First-principles data

Q: What does HSE (33% exact exchange) defect energies with PBEsol corrections in mass action give for zinc-doped GaAs with a dopant concentration of 10^17.4 cm⁻³, annealed at 400 °C after growth at 700 °C, an anion share of 0.38 and a hydrogen partial pressure of 10^−1 bar?
A: The base-10 logarithm of the hole concentration per cm³ is 17.36.

Task: estimate the band alignment in G0W0 (on r²SCAN's bands) result for a (001)-oriented surface of tetragonal BiOI [P4/nmm].
Answer: E_vac − E_VBM at the G0W0 level 7.56 eV and depth of the G0W0 conduction band minimum below the vacuum level at the most stable surface 4.79 eV

Q: What does r²SCAN give for SnSe doped to 10^18.52 atoms/cm³ with sodium and to 10^18.4 atoms/cm³ with lead (grown at 400 °C, anion share 1)?
A: The base-10 logarithm of the hole concentration per cm³ is 19.74, the acceptor energy level is 0.00104 eV, the log10(compensating charge concentration [cm^-3]) is 12.27, the decimal logarithm of the solubility in atoms per cubic centimetre is 20.18 and the supersaturation (μ − μ_sat) is -0.317 eV.

Task: estimate the DFT-PBEsol result for the Ga3InSb4 system at a strain level of −2 percent.
Answer: formation energy relative to the binaries 13.3 meV per atom